Calculated properties

crystal  space group  method  result
AuSn4Te5  I4/mmm  r2SCAN+rVV10  N(EF) with SOC 0.34 per eV per atom
Hf3Rh5  Cmmm, No. 65  DFT-r2SCAN  N(EF) with SOC 0.42 per eV per atom; binding energy per atom relative to free atoms (SOC included) 6.48 eV atom⁻¹
Rb3CrNp3Se8  R-3m, No. 166  r2SCAN+rVV10  N(EF) with SOC 0.60 per eV per atom
NbPd6Sb  P4/mmm, No. 123  DFT-r2SCAN  N(EF) with SOC 0.61 per eV per atom
Ac2IrTe  R-3m, No. 166  r2SCAN+rVV10  N(EF) with SOC 0.63 per eV per atom
V2WIr5  Pbam, No. 55  DFT-r2SCAN  N(EF) with SOC 0.60 per eV per atom; binding energy per atom relative to free atoms (SOC included) 6.54 eV atom⁻¹
Pd14AgTe  Amm2, No. 38  DFT-r2SCAN  N(EF) with SOC 1.17 per eV per atom
SrLa8Ir4  C2/m, No. 12  DFT-r2SCAN  N(EF) with SOC 0.84 per eV per atom
AuGaTe3  P-1, No. 2  r2SCAN+rVV10  N(EF) with SOC 0.05 per eV per atom
Ag3SbTe4  Pmn2_1, No. 31  r2SCAN+rVV10  N(EF) with SOC 0.05 per eV per atom
HfCuAuAl  F-43m, No. 216  DFT-r2SCAN  N(EF) with SOC 0.29 per eV per atom
La2AuZn7  P-4m2  DFT-r2SCAN  N(EF) with SOC 0.77 per eV per atom
AuZnAl4  P4/mmm, No. 123  DFT-r2SCAN  N(EF) with SOC 0.20 per eV per atom
NiRh2PtAl4  R-3m, No. 166  DFT-r2SCAN  N(EF) with SOC 0.59 per eV per atom; binding energy per atom relative to free atoms (SOC included) 5.27 eV atom⁻¹
W2MoTe2S4  P3m1  r2SCAN+rVV10  N(EF) with SOC 0.04 per eV per atom
ScIr2PdB  P4/mmm, No. 123  DFT-r2SCAN  N(EF) with SOC 0.13 per eV per atom
Ca2Pd3Sb4  I4/mmm, No. 139  DFT-r2SCAN  N(EF) with SOC 0.40 per eV per atom
VPd6Au3  P2_1/m, No. 11  DFT-r2SCAN  N(EF) with SOC 0.64 per eV per atom
W2N  P6_3/mmc, No. 194  DFT-r2SCAN  N(EF) with SOC 0.49 per eV per atom; binding energy per atom relative to free atoms (SOC included) 6.90 eV atom⁻¹
Ti2RhIr5  Amm2, No. 38  DFT-r2SCAN  N(EF) with SOC 0.80 per eV per atom; binding energy per atom relative to free atoms (SOC included) 6.53 eV atom⁻¹
LaAu2Ge2  P4/nmm  DFT-r2SCAN  N(EF) with SOC 0.31 per eV per atom
Au7Zn2  P-3m1, No. 164  DFT-r2SCAN  N(EF) with SOC 0.29 per eV per atom
TaW5Mo4  P4/mmm, No. 123  DFT-r2SCAN  N(EF) with SOC 0.44 per eV per atom
MgZrIrGa  F-43m, No. 216  DFT-r2SCAN  N(EF) with SOC 0.34 per eV per atom
HfTiNb  C2/m, No. 12  DFT-r2SCAN  N(EF) with SOC 1.21 per eV per atom; binding energy per atom relative to free atoms (SOC included) 5.62 eV atom⁻¹
Ba2Pd4GaSb3  P-4m2, No. 115  DFT-r2SCAN  N(EF) with SOC 0.56 per eV per atom
Y2MnIr3P4  P-4m2  DFT-r2SCAN  N(EF) with SOC 0.32 per eV per atom; binding energy per atom relative to free atoms (SOC included) 5.47 eV atom⁻¹
RhAuGa4  Imma, No. 74  DFT-r2SCAN  N(EF) with SOC 0.34 per eV per atom
MgMnSn  Pnma, No. 62  DFT-r2SCAN  N(EF) with SOC 0.06 per eV per atom
Sr2LaPt4Ga3  P-4m2, No. 115  DFT-r2SCAN  N(EF) with SOC 0.63 per eV per atom
Ba3Ag9Au2  Immm, No. 71  DFT-r2SCAN  N(EF) with SOC 0.32 per eV per atom
BiRhTe  Pmn2_1, No. 31  DFT-r2SCAN  N(EF) with SOC 0.23 per eV per atom